{"compound": "W3MoS6Te2", "space_group": "Pm", "system": "+1.5% biaxial strain in the (001) plane", "method": "r2SCAN+D3(BJ)", "d_max from Mo to its first coordination shell [Å]": 2.710, "ε⊥ (normal to the (001) plane) [%]": -0.628}
{"compound": "W2MoS9", "space_group": "Cmmm", "system": "external pressure of 1 GPa", "method": "r2SCAN", "d_max from Mo to its first coordination shell [Å]": 2.339, "volumetric strain [%]": -1.290}
{"compound": "Mo3Ru5", "space_group": "Pmm2", "system": "-1.5% biaxial strain in the (001) plane", "method": "r2SCAN", "d_max from Mo to its first coordination shell [Å]": 2.784, "ε⊥ (normal to the (001) plane) [%]": 1.367}
{"compound": "ordered W0.625Mo0.375", "space_group": "P2", "system": "external pressure of 4 GPa", "method": "r2SCAN", "d_max from Mo to its first coordination shell [Å]": 2.732, "volumetric strain [%]": -1.279}
{"compound": "WMo", "space_group": "Cmmm", "method": "PBE", "d_max from Mo to its first coordination shell [Å]": 2.749}
{"compound": "Mo3ReS8", "space_group": "Imm2", "method": "PBE+D3(BJ)", "d_max from Mo to its first coordination shell [Å]": 2.438}
{"compound": "MoPAs", "space_group": "Cm", "system": "+0.8% strain applied along the [100] axis", "method": "r2SCAN", "d_max from Mo to its first coordination shell [Å]": 3.245, "average lateral strain [%]": -0.162}
{"compound": "Mo4SSe7", "space_group": "Cm", "system": "+1.6% biaxial strain in the (100) plane", "method": "PBE+D3(BJ)", "d_max from Mo to its first coordination shell [Å]": 2.548, "ε⊥ (normal to the (100) plane) [%]": -0.638}
{"compound": "ordered W0.5Mo0.5N", "space_group": "Pmma", "system": "+2% strain applied along the [010] axis", "method": "r2SCAN", "d_max from Mo to its first coordination shell [Å]": 2.200, "average lateral strain [%]": -0.486}
{"compound": "Ti3MoSi4", "space_group": "Pm", "system": "+2% strain applied along the [010] axis", "method": "PBE", "d_max from Mo to its first coordination shell [Å]": 2.688, "average lateral strain [%]": -0.673}
{"compound": "TiMoSi2", "space_group": "Pmm2", "system": "(001) in-plane biaxial strain of +1.5%", "method": "r2SCAN", "d_max from Mo to its first coordination shell [Å]": 3.163, "ε⊥ (normal to the (001) plane) [%]": -1.569}
{"compound": "Ti3MoCo2", "space_group": "Fmm2", "system": "+1% strain applied along the [100] axis", "method": "PBE", "d_max from Mo to its first coordination shell [Å]": 3.192, "average lateral strain [%]": -0.284}
{"compound": "Hf3MoN4", "space_group": "Pmn2_1", "method": "LDA", "d_max from Mo to its first coordination shell [Å]": 2.255}
{"compound": "Ba2Sr2MoRuO8", "space_group": "Amm2", "method": "PBE", "d_max from Mo to its first coordination shell [Å]": 2.075}
{"compound": "NbW2MoSe8", "space_group": "Pmm2", "system": "-2.25% biaxial strain in the (010) plane", "method": "PBE+D3(BJ)", "d_max from Mo to its first coordination shell [Å]": 2.526, "ε⊥ (normal to the (010) plane) [%]": 0.911}
{"compound": "MoCr2Si6", "space_group": "C222", "method": "PBE", "d_max from Mo to its first coordination shell [Å]": 2.596}
{"compound": "Mo2SbS2", "space_group": "P2_1/m", "system": "-3% strain applied along the [001] axis", "method": "PBE", "d_max from Mo to its first coordination shell [Å]": 2.868, "average lateral strain [%]": 0.760}
{"compound": "ordered NbW0.5Mo0.5S4", "space_group": "Cm", "system": "(100) in-plane biaxial strain of -3.6%", "method": "PBE+D3(BJ)", "d_max from Mo to its first coordination shell [Å]": 2.395, "ε⊥ (normal to the (100) plane) [%]": 1.284}
{"compound": "WMo2S4Se2", "space_group": "Cm", "system": "+0.75% strain applied along the [010] axis", "method": "PBE+D3(BJ)", "d_max from Mo to its first coordination shell [Å]": 2.536, "average lateral strain [%]": -0.164}
{"compound": "W5Mo2", "space_group": "Fmmm", "system": "(001) in-plane biaxial strain of -3%", "method": "PBE", "d_max from Mo to its first coordination shell [Å]": 2.771, "ε⊥ (normal to the (001) plane) [%]": 2.464}
{"compound": "WMo2Ni2", "space_group": "C2/m", "system": "-1% strain applied along the [100] axis", "method": "PBE", "d_max from Mo to its first coordination shell [Å]": 3.078, "average lateral strain [%]": 0.305}
{"compound": "SnMoS4", "space_group": "Cm", "system": "-0.8% strain applied along the [010] axis", "method": "PBE+D3(BJ)", "d_max from Mo to its first coordination shell [Å]": 2.444, "average lateral strain [%]": 0.186}
{"compound": "ordered W0.25Mo0.75N", "space_group": "Fmm2", "system": "+0.8% strain applied along the [010] axis", "method": "PBEsol", "d_max from Mo to its first coordination shell [Å]": 2.199, "average lateral strain [%]": -0.185}
{"compound": "ordered Mo0.25W0.75S2", "space_group": "Imm2", "system": "(010) in-plane biaxial strain of -2%", "method": "PBE+D3(BJ)", "d_max from Mo to its first coordination shell [Å]": 2.392, "ε⊥ (normal to the (010) plane) [%]": 0.680}
{"compound": "MoO3", "system": "ultrathin sheet, ε_biax = -0.75% in plane", "method": "PBEsol", "remark": "doubtful", "d_max from Mo to its first coordination shell [Å]": 2.087}
{"compound": "TaWMo", "space_group": "Fmm2", "system": "-3% strain applied along the [100] axis", "method": "PBE", "d_max from Mo to its first coordination shell [Å]": 2.792, "average lateral strain [%]": 0.929}
{"compound": "ordered W0.5Mo0.5Te2", "space_group": "Pmma", "system": "+1% strain applied along the [001] axis", "method": "rVV10", "d_max from Mo to its first coordination shell [Å]": 2.776, "average lateral strain [%]": -0.220}
{"compound": "W5Mo", "space_group": "Cmmm", "system": "-2% uniaxial strain along [100]", "method": "PBE", "d_max from Mo to its first coordination shell [Å]": 2.752, "average lateral strain [%]": 0.576}
{"compound": "Ti3MoSi3Ge", "space_group": "Pmm2", "system": "(100) in-plane biaxial strain of +1.6%", "method": "r2SCAN", "d_max from Mo to its first coordination shell [Å]": 2.964, "ε⊥ (normal to the (100) plane) [%]": -1.459}
{"compound": "WMo2N3", "space_group": "Cmc2_1", "system": "(001) in-plane biaxial strain of +0.75%", "method": "r2SCAN", "d_max from Mo to its first coordination shell [Å]": 2.207, "ε⊥ (normal to the (001) plane) [%]": -0.448}
{"compound": "Nb3Mo3AgAl", "space_group": "Pmm2", "system": "+1.2% strain applied along the [010] axis", "method": "r2SCAN", "d_max from Mo to its first coordination shell [Å]": 3.166, "average lateral strain [%]": -0.297}
{"compound": "ordered W0.75Mo0.25S0.5Se1.5", "space_group": "Pm", "system": "+1.5% strain applied along the [010] axis", "method": "PBE+D3(BJ)", "d_max from Mo to its first coordination shell [Å]": 2.534, "average lateral strain [%]": -0.258}